DFT results

| crystal | symmetry | theory | remark | E$_{mix}$ (ref. SnGe$_{3}$SSe$_{3}$ and SnGe$_{3}$TeSe$_{3}$, both Pm) [meV/atom] |
|---|---|---|---|---|
| Sn₂Ge₆TeSSe₆ | Cm | optB86b-vdW | doubtful: it includes the strain energy of another functional's geometry | 6.966 |